Simulation summary

* InGaZnO$_{4}$ (amorphous, low density, 4.75 g/cm³), O atom (neighbours Zn at 1.89 Å (which has 3 O), Ga at 1.92 Å (4 O), Ga at 2.13 Å (5 O), In at 2.22 Å (5 O); 1.81 Å from the defect) at an O vacancy (charge +2; the missing O was bonded to 1 In, 1 Ga and 2 Zn; nearest metals Zn at 2.0 Å, Ga at 2.1 Å, Zn at 2.1 Å, In at 2.9 Å and Zn at 3.1 Å): r²SCAN (remark: not checked against measurements; a learned potential made the glass; without the cell's charged background, about 0.2 eV higher per unit of positive charge; with the core hole its sign may differ) initial-state O 1s core-level shift (CLS) from the mean O binding energy in the defect-free film 0.80 eV, O 1s binding energy shift in the initial-state approximation, relative to the same atom without the defect 0.94 eV